First-principles data

compound & space group & case & method & Seebeck coefficient α for a doping density of 1e+18/cm³ at 300 K [μV K⁻¹] & Seebeck coefficient α for a doping density of 1e+19/cm³ at 300 K [μV K⁻¹] & Seebeck coefficient α for a doping density of 1e+20/cm³ at 300 K [μV K⁻¹] & Seebeck coefficient α for a doping density of 1e+21/cm³ at 300 K [μV K⁻¹] \\
\hline
rhombohedral La2MgPtO6 & R-3 & electron transport & r2SCAN with spin–orbit coupling & -664 & -466 & -271 & -104 \\